C (Fd-3m), Al on C's site / HSE06 (remark: not checked against measurements) / zero-phonon energy for electron capture at a centre of charge 0: 4.37 eV / relaxation energy for electron capture in charge state 0: 0.19 eV / average phonon energy for electron capture in charge state 0: 146 meV / lower-bound Huang-Rhys factor for capture of an electron by the defect with charge 0: 1.3 / classical ΔE_b for nonradiative electron capture at charge 0: 22.58 eV / peak photon energy emitted if electron capture by the 0 charge state is radiative: 4.17 eV
methylated amorphous SiO₂ as a model for SiOCH, with 2.8 Si–CH₃ nm⁻² and 1.4 OH nm⁻², dicarbonyl(cyclopentadienyl)(ethyl)ruthenium adsorbed on a full inhibitor layer of bis(dimethylamino)dimethylsilane (bound by SiMe2(NMe2)2 + H* → SiC4H12N* + C2H7N; 0.7 per nm²), A = 1.45 nm² per cell / transition-state theory on ωB97M-V//r2SCAN+rVV10 (remark: not checked against measurements; one patch of a glass that a learned potential made; the slab may have a lower form; with estimated vibrations) / Arrhenius desorption activation energy of the intact molecule at 250 °C: 0.63 eV / log10 of the molecular desorption rate constant in s⁻¹ at 150 °C: 10.4 / log10 of the molecular desorption rate constant in s⁻¹ at 250 °C: 11.8 / log10 of the molecular desorption rate constant in s⁻¹ at 350 °C: 12.8
hexagonal silicon carbide (P6₃mc, no. 186), (0001) Shockley partial with b = 1/3⟨1-100⟩ and 30° character, 4H polytype, Burgers vector 1/3⟨1-100⟩, line along ⟨11-20⟩, glide plane (0001), core structure: shuffle set, without the glide set's core column, dipole array with cores 17 Å apart / dielectric-dependent r2SCAN hybrid on r2SCAN geometries (remark: the same calculation in HSE06 missed its lab check; the cell has little or no gap, so it may not be converged; bands overlap or are partly filled) / highest occupied level relative to the bulk VBM, over both cores (bulk band gap 3.51 eV): 1.43 eV / E_LUMO − E_VBM(bulk), lowest over both cores (bulk E_g = 3.51 eV): 1.96 eV
dysprosium oxide (Ia-3, no. 206), boron at the dysprosium position, Wyckoff 8a site, 6-fold coordinated by O, mean neighbour distance 2.28 Å / DD-RSH-CAM / zero-phonon energy for electron capture at a centre of charge +1: 4.52 eV / relaxation energy for electron capture in charge state +1: 1.33 eV / average phonon energy for electron capture in charge state +1: 45 meV / lower-bound Huang-Rhys factor for capture of an electron by the defect with charge +1: 29.6 / classical ΔE_b for nonradiative electron capture at charge +1: 1.91 eV / peak photon energy emitted if electron capture by the +1 charge state is radiative: 3.19 eV
silicon, substitutional B impurity (B_Si), charge state -1 / PBEsol / distance between B and its 4 nearest Si neighbours: 2.08 Å / B–Si stretching force constant for the 4 nearest Si neighbors: 6.5 eV/Å²
one W atom on free-standing pristine monolayer 1T-PtSe2 / rev-vdW-DF2 on r2SCAN+rVV10 geometries (remark: not checked against measurements) / penetration barrier through the sheet from the landing site: 0.68 eV / permeation barrier across the sheet, referenced to the lowest-energy site: 0.92 eV
rs-Al₀.₆₇Sc₀.₃₃N with 16.7 cation% Y, zero external stress, random alloy modelled by one Al₂₄Sc₁₆Y₈N₄₈ SQS / r2SCAN (remark: not checked against measurements) / unit-cell dimension a: 4.392 Å
B(CH₃)₃ + HCl → BCl(CH₃)₂ + CH₄ protolysis transition state in the gas phase, along the singlet reaction coordinate / ωB97X-D3(BJ) / imaginary-mode wavenumber (magnitude): 1002 cm^-1 / length of the additional B-H bond between the two reactants: 1.48 Å / B-H MBO (additional reactant–reactant bond): 0.16 / net Hirshfeld charge on the first reactant moiety: 0.04 e
P21/c monoclinic phase of ZrO₂ with Al dopants on 9.38% of cation sites and V co-dopants on 9.38%, zero external stress, random alloy modelled by one Zr₂₆Al₃V₃O₆₄ SQS / HSE06 on r2SCAN+rVV10 geometries (remark: not checked against measurements; the polar phase is strongly distorted) / ΔE vs. Pca2_1: -65.5 meV per formula unit
hexagonal Ta₅Ge₃B (P6₃/mcm, no. 193), geometry optimized at the r²SCAN level / PBEsol + Boltzmann transport with a constant mean free path (remark: the same calculation in r2SCAN missed its lab check; a component's sign depends on the scattering that is assumed) / normal Hall coefficient at 295 K (low field along a, negative for n-type conduction): -2.01 ×10⁻¹⁰ m³/C / low-field ordinary R_H (295 K, H ∥ c): 0.937 ×10⁻¹⁰ m³/C / directionally averaged low-field Hall coefficient R_0 at T = 295 K: -1.03 ×10⁻¹⁰ m³/C
Σ73 (981)[-111] symmetric tilt grain boundary in fcc Ir / PBEsol + Landauer transport (remark: the same calculation in r2SCAN missed its lab check; a lower structure may exist) / resistance-area product: 0.379 fΩ m² / average probability of electron reflection: 43.5 % / Landauer conductance per unit area: 1.147 ×10¹⁵ S/m²
manganese–nickel neutral-atom pair in isolation, unrestricted formalism, lowest electronic state obtained / scalar-relativistic r2SCAN / ⟨S²⟩ at 0.25 Å: 3.76 / ⟨S²⟩ at 0.3 Å: 3.77 / ⟨S²⟩ at 0.35 Å: 3.76 / ⟨S²⟩ at 0.4 Å: 3.76 / ⟨S²⟩ at 0.45 Å: 0.75 / ⟨S²⟩ at 0.5 Å: 3.76
amorphous In-Ga-Zn-O (In:Ga:Zn = 3:1:1), O atom (bonded to 4 In; 2.93 Å from the defect) at an O vacancy holding one H (charge -1; as H on metal; the missing O was bonded to 3 In and 1 Ga; nearest metals Ga at 1.7 Å, In at 2.4 Å, In at 2.6 Å, In at 2.9 Å and In at 3.4 Å) / r2SCAN (remark: such values missed their lab check; a learned potential made the glass; it may ionize in a larger cell; metals trap two of the electrons, and in HSE06 such forms are almost never as stable as charge +1; includes a lasting rearrangement of the glass) / ¹⁷O C_Q: 2.85 MHz / quadrupolar asymmetry: 0.72
the gas-phase dissociative ionization e⁻ + AlH(OMe) → AlH⁺ + OCH3 + 2 e⁻ / B2GP-PLYP-D3(BJ)//ωB97X-D3(BJ) (remark: not checked against measurements) / thermochemical threshold E_th(0 K): 11.61 eV
amorphous InGaZnO4 of low density (4.75 g/cm³), interstitial H (charge 0; as H on metal; nearest metals Zn at 1.6 Å, In at 2.1 Å, Zn at 3.2 Å, In at 3.5 Å and Ga at 3.6 Å) / HSE06 on r2SCAN geometries (remark: not checked against measurements; a learned potential made the glass; the structure isn't a minimum in HSE06; this form is never the stable one in HSE06) / rms EPR linewidth ΔB_rms (whole pattern, In, Ga and H hyperfine structure): 33.5 mT / standard deviation of the full EPR spectrum due to In, Ga and H hyperfine splittings excluding the largest-contributing nucleus: 13.1 mT / spin participation ratio (as a fraction of a cell of about 170 atoms): 0.039
gas-phase dissociative ionization e⁻ + Cu(vtms) → Cu⁺ + SiMe3(vinyl) + 2 e⁻, vtms: vinyltrimethylsilane / r2SCAN-D4//ωB97X-D3(BJ) (remark: not checked against measurements) / thermochemical threshold E_th(0 K): 8.97 eV
gas-phase reaction MoO2Br2 + NH3 → MoO2Br(NH2) + HBr / transition-state theory on ωB97M-V//PBE0-D3(BJ) (remark: not checked against measurements; the barrier from the reactants' complex may be much higher) / log10 of the pseudo-first-order rate coefficient (s⁻¹) at 200 °C under 100 Pa of the co-reactant: -5.8 / log10 of the pseudo-first-order rate coefficient (s⁻¹) at 300 °C under 100 Pa of the co-reactant: -4.3 / log10 of the pseudo-first-order rate coefficient (s⁻¹) at 400 °C under 100 Pa of the co-reactant: -3.2
B2* → 2 B* on Al/Ni-terminated NiAl(110) / rev-vdW-DF2 (remark: this method missed its lab check; the surface itself rearranges; the saddle has no imaginary mode on a rigid slab) / activation energy (E_a) relative to the adsorbed reactant state: 1.02 eV
BH₂(ads) on (CH₃)₃CN-precovered Mo(110) with a (CH₃)₃CN areal density of 1.7 × 10^14 cm⁻², in-plane cell area 1.75 nm² / optB88-vdW//rev-vdW-DF2 (remark: the same calculation in rev-vdW-DF2 missed its lab check on clean surfaces) / formation energy relative to BH₃(g) and H₂(g): -2.40 eV
first-order saddle point on the gas-phase ligand-exchange pathway from InF₃ + Si₂H₆ to InHF₂ + SiH₃SiH₂F, along the singlet reaction coordinate / ωB97X-D3(BJ) / imaginary-mode wavenumber (magnitude): 181 cm^-1 / length of the additional In-Si bond between the two reactants: 2.95 Å / In-Si MBO (additional reactant–reactant bond): 0.19 / net Hirshfeld charge on the first reactant moiety: -0.08 e
a single Co adatom on Cu(111) under 3% of biaxial tension / PBEsol (remark: not checked against measurements) / hopping diffusion barrier E_hop along the lowest-barrier direction: 0.051 eV
bare ruthenium(0001), reaction [C4H7O]* + Hf(NEtMe)4 → NEtMe* + [C4H7O]Hf(NEtMe)3* (Hf(NEtMe)4 = tetrakis(ethylmethylamido)hafnium) at a full inhibitor layer of butanal (bound by butanal → C4H7O* + ½ H2; 3.8 per nm²), A = 1.57 nm² per cell / optB88-vdW//r2SCAN+rVV10 (remark: not checked against measurements; from a constrained structure, not a true saddle) / saddle-point energy relative to the isolated reactants: 0.94 eV / E_TS − E_IS, with the adsorbed state as initial state (IS): 1.99 eV
bare β-Si3N4(0001), N atom (in C9H24HfN3; bonded to 2 C and Hf, and to Si of the surface; N-C 1.45 to 1.49 Å, N-Hf 2.28 Å, N-surface Si 1.81 Å) of the adsorbed product of the step Hf(NEtMe)4 → Hf(NEtMe)3* + NEtMe*, coverage 0.67 per nm² / r2SCAN ΔSCF on r2SCAN+rVV10 geometries (remark: its lab check passed, but had no case like this; the surface is metastable, as it has a lower form; the product may have lower forms) / N 1s core-level binding energy (CLBE, from the surface's pre-adsorption vacuum level, aligned to one measured peak): 405.54 eV / N 1s CLS relative to the substrate component: 2.90 eV / initial-state term of ΔE_B(N 1s) relative to the substrate line: 2.78 eV / N 1s final-state shift vs. the substrate line: 0.12 eV
amorphous indium-zinc oxide (1:1 In:Zn), In atom (bonded to 6 O; 3.88 Å from the defect) at interstitial H (charge -1; as H on metal; nearest metals Zn at 1.8 Å, In at 1.9 Å, Zn at 2.0 Å, Zn at 3.0 Å and In at 3.1 Å) / r2SCAN (remark: such values missed their lab check, which had only other elements; a learned potential made the glass; it may ionize in a larger cell; usually not the lowest form at this charge) / ¹¹⁵In nuclear quadrupole coupling constant (C_Q): -123 MHz / quadrupolar asymmetry: 0.89
amorphous In-Ga-Zn-O (In:Ga:Zn = 3:1:2), In atom (bonded to 5 O; 2.86 Å from the defect) at interstitial H (charge +1; as a hydroxyl; nearest metals In at 2.4 Å, In at 2.6 Å, In at 2.8 Å, In at 2.9 Å and In at 3.4 Å) / LAK on r2SCAN geometries (remark: such values missed their lab check, which had only other elements; a learned potential made the glass; the sign means little, as η is near 1) / ¹¹⁵In nuclear quadrupole coupling constant (C_Q): -115 MHz
gaseous Br2, name: bromine / ωB97M-V without VV10//ωB97X-D3(BJ) / molecular dipole moment: 0.00 D / mean static electronic polarizability volume α′: 6.71 Å^3
alpha-diniobium carbide (Pnma, no. 62) / rev-vdW-DF2 / closest C–C separation: 3.090 Å / shortest carbon-niobium distance: 2.180 Å / closest Nb–Nb separation: 2.982 Å
Nb(CH₃O)* + H* → Nb* + CH₃OH* on an Si-terminated NbSi₂(10-12) slab / RPBE//rev-vdW-DF2 (remark: a much lower path may exist) / transition-state energy relative to the separately adsorbed reactants: 2.65 eV
NiCl₂ (10-14) surface, reaction Ni(CH3COO)* + Cl* → Ni vacancy + NiCl(CH3COO)(g) at a top Ni atom (originally bonded to 5 Cl), surface area of 1.44 nm² per cell / HSE06-D3(BJ)//r2SCAN+rVV10 (remark: not checked against measurements) / E_des of the etch product: 3.10 eV
the reaction chain-C6* → 2 CCC* on Si-terminated Mo3Si(110), chain-C6: a chain of bare carbon atoms / rev-vdW-DF2 (remark: this method missed its lab check; a much lower path may exist) / activation energy (E_a) relative to the adsorbed reactant state: 2.21 eV
Si-O bond breaking by H₂O₂(aq), without O-O scission, in SiO₂ modeled as a Si(OSiH₃)₃-OH cluster, associative attack at 1 molar etchant, with 3 more water molecules included explicitly / ωB97M-V/SMD//B3LYP-D4 (remark: this method missed its lab check) / electronic energy of the pre-reaction complex with respect to the separated reactants: -39.9 kJ/mol / TS1 electronic energy relative to infinitely separated reactants (Si-O bond forming, 3 H transfers): 26.0 kJ/mol / ΔE_elec of the intermediate (adduct) vs. separated reactants: 2.3 kJ/mol / electronic energy of TS2 (Si-O bond cleavage) relative to the separated reactants: 9.6 kJ/mol / electronic energy change from the isolated reactants to the product complex: -16.2 kJ/mol
Pt (Fm-3m), C trapped at a vacancy, C next to 5 Pt / r2SCAN (remark: run without spin, though r2SCAN would give the crystal moments; rough, from a coarse k-mesh) / relaxation volume: 2.7 Å^3